Simulation summary

- magnesite (magnesium carbonate): GW (G0W0 from r²SCAN) calculated energy band gap 9.14 eV